First-principles data

Q: What does hybrid DFT (HSE06) give for CuScSi [P63/mmc]?
A: The softest optical mode frequency at q = 0 (negative if unstable) is -158.7 cm-1.

Q: What does DFT (r2SCAN) give for Al2Nb3TiW2 [I4mm]?
A: The volume is 16.7 A^3/atom.

Q: What does PBEsol+SOC give for SeTeV [P2/m]?
A: The N(E) within ~0.4 eV of E_F is 0.801 states/eV per atom, the maximum local spin moment is 1.139 μ_B and the maximum on-site orbital magnetic moment (absolute value) is 0.007 μ_B.

Q: What does DFT (r2SCAN) give for CSi3 [P3m1]?
A: The volume is 14.8 A^3/atom.

Task: estimate the DFT (r2SCAN) result for Ag2In2Sb [P-3m1].
Answer: calculated E_gap 0.00 eV

Task: estimate the DFT-PBEsol result for BeAg2SnSe4 [I-4] (remark: doubtful).
Answer: in-plane (⊥ c) lattice thermal conductivity at 300 K 1.266 W/mK

Task: estimate the r2SCAN+D3(BJ)-ATM result for SnHfO4 [Pmmm].
Answer: volume 12.3 A^3/atom

Q: What does hybrid DFT (HSE06) give for CaCu3Ge [P4mm] (remark: without LO-TO splitting)?
A: The highest Γ-point phonon frequency is 276 cm-1.

Q: What does GFN1-xTB (tight binding) give for BAl3P3As [Pmm2]?
A: The Voigt–Reuss–Hill shear modulus is 37.51 GPa, the aggregate Young's modulus Y (VRH) is 98.13 GPa, the isotropic Poisson ratio (VRH) is 0.308, the estimated Vickers hardness (empirical correlation) is 5.664 GPa, the polycrystalline P-wave velocity is 6.905 km s⁻¹ and the isotropic aggregate V_S is 3.637 km s⁻¹.

Q: What does DFT (LDA) give for MgHgO2 [P63/mmc]?
A: The softest optical mode frequency at q = 0 (negative if unstable) is -32.50 cm-1.

Q: What does DFT (r2SCAN) give for Ag2Zn [I4/mmm] (ε_biax = -1.2% in the (100) plane)?
A: The unit-cell edge length a is 2.893 Å, the c-axis length is 11.50 Å, the volumetric mass density is 9.706 g/cm3, the average nearest-neighbour interatomic distance is 2.721 Å, the shortest Zn–neighbor distance in the first coordination shell is 2.721 Å and the distance from Zn to its farthest first-shell neighbor is 2.893 Å.

Q: What does DFT-PBEsol give for chalcopyrite BCuSe2 (-3% [110] uniaxial strain)?
A: The ΔE vs. the undeformed cell is 7.312 meV per atom and the axial stress under uniaxial loading (tensile positive) is -4.788 GPa.

Q: What does PET-MAD-S 1.6 (machine-learned potential) give for Al2As4BGa [P3m1]?
A: The formation energy is -0.28 eV/atom.

Q: What does hybrid DFT (HSE06) give for Ba2Pd6Sn3Sr [C2/m]?
A: The volume is 25.4 A^3/atom.

Task: estimate the hybrid DFT (HSE06) result for AlGa4NP3Sb [Cm].
Answer: formation energy -0.35 eV/atom

Task: estimate the BEEF-vdW result for AlNaSe2 [P-3m1].
Answer: Θ_D (elastic) 324.1 K